Computed values

Within r²SCAN ΔSCF on HSE06 geometries, a Si atom (bonded to 3 O at 1.58 Å and 1 H at 1.61 Å; bonded to the added H; 5.1 Å into the amorphous SiO2 from the interface) at an O vacancy with added H (charge +1; 5.7 Å into the amorphous SiO2 from the interface) in a stack of simulation model 2 of a non-crystalline SiO<sub>2</sub> layer over non-crystalline InGaZnO<sub>4</sub> (remark: atoms' shifts narrowly missed their lab check; one small model of the interface; a final state kept from drawing electrons into an empty level; the frozen core made Si's shifts 12% too large in test molecules) is found to have a Si 2p chemical shift from the average binding energy in the bulk-like region of the amorphous SiO<sub>2</sub> in the absence of the defect of 1.44 eV.

Within HSE06 ΔSCF, a Si atom (bonded to 3 Si at 2.35 to 2.41 Å; 2.1 Å from the defect's centre; 8.7 Å into the Si from the interface) at a Si vacancy (charge -1; spin moment 1 μB; 8.6 Å into the Si from the interface) in a stack of SiO<sub>2</sub> film on the Si(110) substrate (remark: atoms' shifts narrowly missed their lab check; one small model of the interface; the mean of any spin-split line; the frozen core made Si's shifts 12% too large in test molecules) is found to have a Si 2p core-level shift relative to the mean binding energy inside defect-free Si of -1.00 eV.

Within r²SCAN ΔSCF, the C–Ga complex (C<sub>i</sub>–Ga<sub>Si</sub>) in 4H-SiC (P6<sub>3</sub>mc, hexagonal) (4H polytype, charge +1, on the Si site with 4 C at 1.89 to 1.90 Å and the C site with 4 Si at 1.89 Å, atom: Si with 4 C at 1.85 to 1.87 Å, 2.6 Å from the defect) (remark: such values missed their lab check; the frozen core may make Si's shifts 10 to 20% too large) is found to have a Si 2p BE shift referenced to the same crystallographic site in the pristine host of 0.82 eV, a Si 2p binding energy minus its site-averaged value in the defect-free lattice of 0.84 eV, a Si 2p initial-state CLS vs. the equivalent site in defect-free bulk of 0.84 eV and a final-state contribution to the Si 2p core-level shift relative to the same site in the perfect crystal of -0.02 eV.

Within HSE06 ΔSCF, a Si atom (bonded to 2 O at 1.56 to 1.65 Å, 1 H at 1.81 Å and 1 C at 1.82 Å; 2.2 Å from the defect's centre; 0.8 Å into the amorphous SiO2 from the interface) at an O vacancy (charge +2; 0.6 Å into the amorphous SiO2 from the interface) in a stack of SiO<sub>2</sub> on (11-20) 4H-SiC (remark: atoms' shifts narrowly missed their lab check; one small model of the interface; the frozen core made Si's shifts 12% too large in test molecules) is found to have a defect-induced shift in the Si 2p binding energy of the same atom of 1.74 eV.

Within r²SCAN ΔSCF on HSE06 geometries, a Si atom (bonded to 1 O at 1.65 Å and 3 Si at 2.33 to 2.37 Å; bonded to the added O; 1.9 Å into the Si from the Si/SiO2 interface at the channel's upper face) at interstitial O (charge 0; 0.8 Å into the Si from the Si/SiO2 interface at the channel's upper face) in a stack of HfO2/SiO2 on Si(001) (remark: atoms' shifts narrowly missed their lab check; one small model of the interface; the frozen core made Si's shifts 12% too large in test molecules) is found to have a defect-induced shift in the Si 2p binding energy of the same atom of 0.77 eV.